First-principles data

Q: What does r²SCAN give for Ni2CuIn4 [R-3m] (on the lattice of Ni2CuSn4)?
A: The bulk modulus is 90 GPa.

Task: estimate the MACE-MPA-0 (machine-learned potential) result for C1 Hg3 N2 Ti9 [No. 164].
Answer: bulk modulus 122 GPa

Task: estimate the PET-OMat-S (machine-learned potential) result for In4 Rh3 [No. 166].
Answer: bulk modulus 117 GPa

Task: estimate the GGA-PBEsol result for Li4MnVAs3O12 [P1].
Answer: bulk modulus 75 GPa

Task: estimate the r²SCAN result for Bi3 Cd1 Cs1 Mg3 [No. 25].
Answer: bulk modulus 22 GPa

Q: What does GGA-PBEsol give for Br1 I6 Rb1 [No. 166]?
A: The bulk modulus is 9 GPa.

Q: What does GGA-PBEsol give for Pt2CuZn [Fm-3m]?
A: The bulk modulus is 217 GPa.

Q: What does MACE-MPA-0 (machine-learned potential) give for Fe3 Pd1 Pt1 [No. 107]?
A: The bulk modulus is 170 GPa.

Task: estimate the SevenNet-0 (machine-learned potential) result for Cu1 Fe4 V4 Zn3 [No. 107].
Answer: bulk modulus 177 GPa

Task: estimate the MACE-MPA-0 (machine-learned potential) result for Fe1 Ge1 Ni6 [No. 123].
Answer: bulk modulus 196 GPa

Task: estimate the EAM (force field) result for Fe3Co4Pd [Pm].
Answer: bulk modulus 190 GPa

Task: estimate the PET-OMat-S (machine-learned potential) result for In4Ga3P6Sb [R3m].
Answer: bulk modulus 59 GPa

Task: estimate the SevenNet-0+D3(BJ) (machine-learned potential) result for Li1 Na1 Se2 Zn1 [No. 156].
Answer: bulk modulus 36 GPa

Task: estimate the PET-OMAD-S (machine-learned potential) result for In4 P1 Sb3 [No. 121].
Answer: bulk modulus 47 GPa

Task: estimate the SevenNet-l3i5 (machine-learned potential) result for C3 Ta4 [No. 166] (same cell size and shape as Hf4C3).
Answer: bulk modulus 147 GPa

Q: What does PET-OMAD-S (machine-learned potential) give for S1 Sb4 Se5 [No. 12]?
A: The bulk modulus is 32 GPa.

Q: What does HSE give for Cu7 Pb1 [No. 225]?
A: The bulk modulus is 106 GPa.

Q: What does PET-OMat-S (machine-learned potential) give for HfZr3P4 [P3m1]?
A: The bulk modulus is 137 GPa.

Q: What does GGA-PBEsol give for Hg2 Mg2 S3 Se1 [No. 35]?
A: The bulk modulus is 56 GPa.

Task: estimate the GGA-PBEsol result for Ge1 O4 Si1 [No. 65].
Answer: bulk modulus 262 GPa

Task: estimate the PET-MAD-S 1.6 (machine-learned potential) result for Ge2 Se2 Ti1 Zr1 [No. 99].
Answer: bulk modulus 99 GPa

Q: What does SevenNet-l3i5 (machine-learned potential) give for Nb1 Ni2 Si10 Ta1 Ti2 [No. 139]?
A: The bulk modulus is 144 GPa.

Task: estimate the SevenNet-0 (machine-learned potential) result for O6 Sn1 Sr2 Zr1 [No. 14].
Answer: bulk modulus 145 GPa

Q: What does PET-OMat-S (machine-learned potential) give for NiRhPdGa [F-43m]?
A: The bulk modulus is 180 GPa.

Q: What does SevenNet-l3i5 (machine-learned potential) give for As1 I1 Sr2 [No. 166]?
A: The bulk modulus is 29 GPa.

Q: What does SevenNet-l3i5 (machine-learned potential) give for ScInAlN3 [P3m1]?
A: The bulk modulus is 148 GPa.

Task: estimate the r²SCAN result for Fe1 La2 Rh4 Sb3 [No. 115] (same cell size and shape as La2Rh4FeAs3).
Answer: bulk modulus 227 GPa

Task: estimate the LDA result for Li2ReCl6 [P-31m] (on the lattice of Li2ReBr6).
Answer: bulk modulus 4 GPa

Q: What does HISS give for Ge2 Mn1 [No. 139] (remark: doubtful)?
A: The bulk modulus is 62 GPa.

Task: estimate the MACE-MPA-0 (machine-learned potential) result for Co5 Si1 [No. 65].
Answer: bulk modulus 211 GPa

Task: estimate the SevenNet-l3i5 (machine-learned potential) result for Mg1 Sc2 Sn2 [No. 127].
Answer: bulk modulus 59 GPa

Task: estimate the r²SCAN result for Sc2CuGa3 [P3m1].
Answer: bulk modulus 94 GPa